When a surface Ir atom (bonded to 9 Ir, and to Cl of the adsorbate; 1.2 Å below the adsorbate-free surface's top heavy atom; one of 2 alike) beside intact adsorbed TaCl5 on Ir(111) surface with a 1/4 ML (2×2) oxygen overlayer in fcc hollow sites (coverage 0.98 per nm²) is calculated with PBEsol ΔSCF on r²SCAN+rVV10 geometries (remark: its lab check passed, but had no case like this; at best metastable, as a reacted form is lower; a bond of the surface opens), the Ir 4f7/2 BE (vs. EF, one-point calibration to experiment) is 60.51 eV and the binding energy offset of the iridium 4f7/2 photoemission peak from the substrate's own peak is -0.29 eV.